Simulation summary

formula  symmetry  system  method  remark  result  experiment
Pb3Zr2TiO9  Amm2  -1.5% biaxial strain in the (100) plane  r2SCAN  -  cell volume per atom 14 Å3/atom  -
Co2Si  Fm-3m  spins ferromagnetic  PBE  -  formation energy -0.2 eV atom⁻¹  Co2Si (Co2Si type, orthorhombic, Pnma): formation enthalpy -27.6 kcal/mol
AlBNSb  P-6m2  -  vdW-DF-cx  doubtful  DOS near E_F (about ±0.2 eV) 0.080 states/eV per atom  -
VWSe₂Te₂  P3m1  -  r2SCAN  -  net magnetic moment μ 0.2 μB/atom  -
CuGaW₂O₈  P2  -3.6% uniaxial strain along [001], other dimensions held  PBE  -  calculated band-gap energy 0.7 eV  -
Au  -  -  PBE  -  DOS near E_F (about ±0.2 eV) 0.286 states/eV per atom; mean Fermi speed 13.61 10⁵ m/s; Hill-averaged shear modulus G_H 23.78 GPa; Hill-averaged Young's modulus 67.55 GPa; elastic stiffness coefficient c11 156.0 GPa; elastic stiffness coefficient c12 133.9 GPa  shear modulus 27 GPa (polycrystal, pure, annealed), Young's modulus 79 GPa (fcc), C11 186 GPa (fcc, single crystal, 298 K), C12 157 GPa (fcc)
Li₂BiSbO₆  R3  +0.8% biaxial strain in the (0001) plane  PBEsol  -  cell volume per atom 12 Å3/atom  -
Hf₂Zr₂Se₄Te₃S  -  sheet, +2% uniaxial strain along a shortest lattice vector, other dimensions held  CHGNet 0.3.0 (machine-learned potential)  -  strain-induced change in total energy 0.959 meV/atom; 2D uniaxial stress σ (positive in tension) 0.378 N/m  -